First-principles data

| crystal | symmetry | case | theory | remark | result |
|---|---|---|---|---|---|
| Ta4N5 | I4/m | Rh on N's site, the lowest of the inequivalent sites, rich limits set by the pure elements or spontaneous vacancies, ignoring other compounds | optB86b-vdW on r2SCAN geometries | not checked against measurements | solution energy of Rh under Ta-rich conditions, relative to bulk Rh 1.09 eV; solution energy of Rh under N-rich conditions, relative to bulk Rh 3.13 eV |
| WN | Pm-3m | Cd on N's site | r2SCAN meta-GGA | not checked against measurements | defect formation energy of dissolved Cd, chemical potentials set by bulk Cd and N2 5.60 eV |
| added Li atom in a-Ta40W35Si25 | - | starting positions at the largest voids, after relaxation, mean over sites | PBEsol on r2SCAN geometries | not checked against measurements; a learned potential made the glass; the glass settled further at some sites | E_sol vs. bulk Li 0.78 eV |
| RuSi | Pm-3m | rhenium-on-silicon substitution (Re_Si), rich limits from the elemental reference phases or the onset of spontaneous vacancy formation, neglecting secondary compound phases | r2SCAN meta-GGA | not checked against measurements; may not be converged with the cell's size | solution energy of Re under Ru-rich conditions, relative to bulk Re 3.06 eV; solution energy of Re under Si-rich conditions, relative to bulk Re 3.33 eV |
| added Y atom in a-ZrO2 | - | q = +3 e, Fermi level in mid-gap, arithmetic mean over the global-minimum sites of the cells | DD-PBE0 on r2SCAN geometries | not checked against measurements; a learned potential made the glass | solution energy relative to an isolated Y atom -10.71 eV |
| Nb2N | P-31m | interstitial O, most stable site, O next to 6 Nb and 2 N, O taken from O2 gas | RPBE on rescaled r2SCAN geometries | not checked against measurements | solution energy E_sol excluding zero-point energy -1.86 eV; solution energy including r2SCAN zero-point energy -1.83 eV |
| CoSi2 | Fm-3m | beryllium-on-silicon substitution (Be_Si), rich limits from the elemental reference phases or the onset of spontaneous vacancy formation, neglecting secondary compound phases | PBEsol on r2SCAN geometries | not checked against measurements | solution energy of Be under Co-rich conditions, relative to bulk Be 0.34 eV; solution energy of Be under Si-rich conditions, relative to bulk Be 1.21 eV |
| Mo2N | I41/amd | magnesium at an interstitial site (Mg_i) | optB86b-vdW on r2SCAN geometries | not checked against measurements; the host's order may not be its lowest; the perfect host can distort, which makes this less sure | Mg defect formation energy (reference: elemental bulk Mg) 5.62 eV |
| NbC | Fm-3m | osmium at an interstitial site (Os_i) | optB86b-vdW on r2SCAN geometries | not checked against measurements | Os defect formation energy (reference: elemental bulk Os) 8.92 eV |
| one additional Al atom in an sp²-bonded amorphous BN network | - | q = +1 e, Fermi level in mid-gap, arithmetic mean over the global-minimum sites of the cells | r2SCAN+rVV10 on r2SCAN geometries | not checked against measurements; the glass is a bond-switching model; the glass settled further in some cells | E_sol vs. bulk Al -2.72 eV; solution energy relative to an isolated Al atom -6.46 eV |
| NbAl3 | I4/mmm | calcium-on-niobium substitution (Ca_Nb) | optB86b-vdW on r2SCAN geometries | not checked against measurements | dissolution energy of Ca with elemental bulk Ca and Nb as reference states 2.20 eV |
| RhSi | Pnma | lanthanum-on-silicon substitution (La_Si), rich limits from the elemental reference phases or the onset of spontaneous vacancy formation, neglecting secondary compound phases | r2SCAN meta-GGA | not checked against measurements; may not be converged with the cell's size | solution energy of La under Rh-rich conditions, relative to bulk La 1.28 eV; solution energy of La under Si-rich conditions, relative to bulk La 2.98 eV |
| VN | P-6m2 | iron-on-vanadium substitution (Fe_V), rich limits from the elemental reference phases or the onset of spontaneous vacancy formation, neglecting secondary compound phases | optB86b-vdW on r2SCAN geometries | not checked against measurements | solution energy of Fe under V-rich conditions, relative to bulk Fe 2.79 eV; solution energy of Fe under N-rich conditions, relative to bulk Fe 0.05 eV |
| Ni3Si | Pm-3m | Ta on Ni's site | r2SCAN meta-GGA | not checked against measurements | dissolution energy of Ta with elemental bulk Ta and Ni as reference states 1.05 eV |
| an extra Pt atom in amorphous TaB2 | - | relaxed from the largest voids, mean over sites | PBEsol on r2SCAN geometries | not checked against measurements; a learned potential made the glass | E_sol vs. bulk Pt 0.26 eV |
| RuTi | Pm-3m | osmium-on-titanium substitution (Os_Ti) | RPBE on r2SCAN geometries | not checked against measurements; may not be converged with the cell's size | dissolution energy of Os with elemental bulk Os and Ti as reference states 2.82 eV |
| WSi2 | I4/mmm | interstitial Os | RPBE on r2SCAN geometries | not checked against measurements; may not be converged with the cell's size | Os defect formation energy (reference: elemental bulk Os) 5.90 eV |
| HfC | Fm-3m | germanium-on-carbon substitution (Ge_C), rich limits from the elemental reference phases or the onset of spontaneous vacancy formation, neglecting secondary compound phases | optB86b-vdW on r2SCAN geometries | not checked against measurements | solution energy of Ge under Hf-rich conditions, relative to bulk Ge 1.92 eV; solution energy of Ge under C-rich conditions, relative to bulk Ge 3.34 eV |
| an extra In atom in amorphous La2Si2O7 | - | charge +3, Fermi level at mid-gap, mean over cells' lowest sites | r2SCAN+rVV10 on r2SCAN geometries | not checked against measurements; a learned potential made the glass | E_sol vs. bulk In 0.73 eV; solution energy relative to an isolated In atom -1.91 eV |
| Pd2Si | P-62m | interstitial Au | optB86b-vdW on r2SCAN geometries | not checked against measurements | Au defect formation energy (reference: elemental bulk Au) 0.79 eV |
| TiTaN2 | I41/amd | zinc at an interstitial site (Zn_i), ordered alloy | optB86b-vdW on r2SCAN geometries | not checked against measurements | Zn defect formation energy (reference: elemental bulk Zn) 9.06 eV |
| added Rh atom in a-Zr2Al2O7 | - | q = +2 e, Fermi level in mid-gap, arithmetic mean over the global-minimum sites of the cells | r2SCAN+rVV10 on r2SCAN geometries | not checked against measurements; a learned potential made the glass | E_sol vs. bulk Rh 2.33 eV; solution energy relative to an isolated Rh atom -3.46 eV |
| Hf | P63/mmc | Mg on Hf's site | optB86b-vdW on r2SCAN geometries | not checked against measurements | Mg defect formation energy (reference: elemental bulk Mg) 0.29 eV |
| Rh | Fm-3m | substitutional osmium atom (Os_Rh) | r2SCAN meta-GGA | not checked against measurements | Os defect formation energy (reference: elemental bulk Os) 0.06 eV |
| RuAl | Pm-3m | Nb on Al's site, rich limits set by the pure elements or spontaneous vacancies, ignoring other compounds | PBEsol on r2SCAN geometries | not checked against measurements | solution energy of Nb under Ru-rich conditions, relative to bulk Nb -1.38 eV; solution energy of Nb under Al-rich conditions, relative to bulk Nb -0.12 eV |
| amorphous SnO2 | - | one Ar atom, at one cell's lowest site, centred 2.71 Å from the nearest atom of the undisturbed glass, closest contact Ar to O 2.81 Å | rev-vdW-DF2 on r2SCAN+rVV10 geometries | not checked against measurements; a learned potential made the glass | energy of solution from the gas phase (negative if energetically favourable) 0.25 eV |
| added Nb atom in a-Zr41Si11N48 | - | starting positions at the largest voids, after relaxation, mean over sites | RPBE on r2SCAN geometries | not checked against measurements; a learned potential made the glass; an estimate, as the glass settled further at some sites; the glass settled further at some sites | E_sol vs. bulk Nb 0.50 eV |
| added Mo atom in a-CaMgSi2O6 | - | q = +2 e, Fermi level in mid-gap, arithmetic mean over the global-minimum sites of the cells | PBEsol on r2SCAN geometries | not checked against measurements; a learned potential made the glass; this method may prefer other sites | E_sol vs. bulk Mo 2.54 eV; solution energy relative to an isolated Mo atom -4.58 eV |
| ScAl | Pm-3m | He trapped at a vacancy of Al, He next to 8 Sc and 6 Al, including the vacancy's formation, He taken from He gas, removed Al referred to the pure element | RPBE on rescaled r2SCAN geometries | not checked against measurements | solution energy E_sol excluding zero-point energy 2.74 eV; solution energy including r2SCAN zero-point energy 2.79 eV |
| ZrN | Fm-3m | vanadium-on-zirconium substitution, rich limits from the elemental reference phases or the onset of spontaneous vacancy formation, neglecting secondary compound phases | RPBE on r2SCAN geometries | not checked against measurements | solution energy of V under Zr-rich conditions, relative to bulk V 1.43 eV; solution energy of V under N-rich conditions, relative to bulk V -0.54 eV |
| MoP | P-6m2 | fluorine at an interstitial site (F_i), most stable position, F coordination: 3 Mo + 6 P, F source: F2(g) | PBEsol on rescaled r2SCAN geometries | not checked against measurements | solution energy E_sol excluding zero-point energy 1.13 eV; solution energy including r2SCAN zero-point energy 1.18 eV |
| V2N | P-31m | In on N's site, the lowest of the inequivalent sites, rich limits set by the pure elements or spontaneous vacancies, ignoring other compounds | optB86b-vdW on r2SCAN geometries | not checked against measurements | solution energy of In under V-rich conditions, relative to bulk In 6.19 eV; solution energy of In under N-rich conditions, relative to bulk In 9.47 eV |